compound  symmetry  case  method  remark  result
monoclinic HfO2  P21/c  interstitial Cu, net spin 1 μB at charge +2 and 0 μB at charge +1  HSE  one vibration describes it poorly; such barriers missed their lab check, and real ones can be far lower  classical capture barrier from the configuration-coordinate curves (electron capture at charge +2) 2.07 eV; Marcus capture barrier (electron capture at charge +2) 0.37 eV
Al (fcc) sigma-3 (112)[1-10] symmetric tilt grain boundary containing Si  -  one solute atom per 0.78 nm²  r²SCAN  not checked against measurements  free-surface segregation energy from a substitutional site in bulk Al (negative if bound) (solute at its most stable site on either fracture surface) -0.44 eV
a-Al2O3 with a surface OH coverage of 7.2 per nm²  -  reaction O-H* + SiMe(NMe2)3 → O-SiMe(NMe2)2* + HNMe2 (SiMe(NMe2)3 = tris(dimethylamino)(methyl)silane), 1.11 nm² cell, gas at 10 Pa  transition-state theory on optB88-vdW//r2SCAN+rVV10  r2SCAN+rVV10 missed its lab check on sticking probabilities; a higher saddle may lie on the way; one patch of a glass that a learned potential made; the slab has a lower form  log10 of the net rate per site in s⁻¹, ignoring competing reactions (150 °C) -1.4; log10 of the net rate per site in s⁻¹, ignoring competing reactions (250 °C) -2.2; log10 of the net rate per site in s⁻¹, ignoring competing reactions (350 °C) -2.7; log10 of the net rate per site in s⁻¹, ignoring competing reactions (450 °C) -3.1
gaseous FeH2(CO)4⁻  -  doublet, rearranged, anion of: tetracarbonyldihydridoiron  ωB97X-D3(BJ)  -  Hirshfeld charge on the Fe atom -0.12 e; least positive Hirshfeld charge on one H atom -0.09 e; most positive Hirshfeld charge on one H atom 0.00 e; Hirshfeld spin population on the Fe atom 0.88; lowest Hirshfeld spin population on one H atom 0.00; highest Hirshfeld spin population on one H atom 0.02
gas-phase dissociation dmp → (CH3)2NCH2CHCH2 + H  -  parent molecule: 3-dimethylaminopropyl radical  ωB97M-V//ωB97X-D3(BJ)  not checked against measurements  bond dissociation energy at 0 K 1.40 eV
β-N4Si3  #176  point defect Si_{i}, in its lowest form at each charge  r²SCAN  the supercell may bias an open shell's anisotropy; not checked against measurements  lowest principal value of the elastic dipole (positive if it expands the crystal) (charge +1, Fermi level at the valence band top) 0.3 eV; middle principal value of the elastic dipole (positive if it expands the crystal) (charge +1, Fermi level at the valence band top) 10.4 eV; highest principal value of the elastic dipole (positive if it expands the crystal) (charge +1, Fermi level at the valence band top) 10.4 eV
AlN  -  point defect Mn_{Al}, neutral, 4 unpaired electrons, 1e20 defects/cm³  HSE06 (partly with r2SCAN force constants) + T-matrix and Boltzmann transport  the same calculation in r2SCAN missed its lab check; leaves out scattering by the defect's spin or reorientation  lattice thermal conductivity at 300 K (perpendicular to c) 147 W/(m K); lattice thermal conductivity at 300 K (along c) 152 W/(m K)
Pt(MeCp)Me3 adsorbed on TiN(111), with a full layer of O in the places of the next N, and H on one O in three  -  coverage 1.08 per nm², intact  r2SCAN+rVV10  an idealized termination  net Bader charge on the adsorbate 0.02 e; work function change on adsorption 0.01 eV
HCOOH adsorbed on bare C54-TiSi2(001)  -  coverage 0.64 per nm², intact  optB88-vdW  the thin slab distorts; the surface is metastable, as it has a lower form  shortest bond from adsorbate O to surface Ti 2.20 Å
tetragonal AlRe2  #139  point defect Re_{i}  r2SCAN + transition-state theory with r2SCAN vibrations  this method missed its lab check on diffusion in compounds; a lower path may exist  log10 of the defect's own diffusion coefficient in cm²/s at 300 °C (in the basal plane) -9.7
gas-phase reaction In(NMe2)3 + H2O → In(NMe2)2(OH) + HNMe2  -  -  transition-state theory on PBE0-D3(BJ)  not checked against measurements; the saddle lies below the separated products; the reactants first form a complex; the barrier from the reactants' complex may be much higher  log10 of the rate per molecule in s⁻¹ under 100 Pa of the co-reactant (300 °C) 6.5; log10 of the rate per molecule in s⁻¹ under 100 Pa of the co-reactant (400 °C) 5.9
gas-phase dissociation SiMe2(NEt2) → SiMe2 + NEt2  -  -  r2SCAN-D4//ωB97X-D3(BJ)  not checked against measurements  bond dissociation energy at 0 K 2.93 eV